Computed values

Zr3CN2 [P-3m1], -0.75% (11-20) biaxial strain / DFT (PBEsol) / strain normal to the (11-20) plane: 0.487 %
Ga2In4As3Sb3 [C2], uniaxially strained by +2.4% along [001] / DFT (PBEsol) / energy relative to the unstrained cell: 2.512 meV/atom / uniaxial stress, positive in tension: 1.196 GPa